Simulation summary

reaction Ru(EtCp)2* → Ru(EtCp)* + (EtCp)* on Ru(10-11) / RPBE//rev-vdW-DF2 (remark: the saddle is mainly another motion than the bond's breaking) / apparent activation barrier, referenced to the gas-phase reactant 2.00 eV